DFT results

With HSE06 ΔSCF on r2SCAN+rVV10 geometries, we obtain for a Cl atom (bonded to Zr; one of 4 alike) of intact adsorbed ZrCl4 on amorphous SiO2 bearing 4.1 fluorine atoms per square nanometer (0.69 nm⁻² coverage) (remark: not checked against measurements; one small patch, and a learned potential made the glass; the surface is metastable, as it has a lower form) a Cl 2p3/2 XPS chemical shift referenced to the Cl atom bonded to Zr in the free ZrCl4 molecule of -0.78 eV.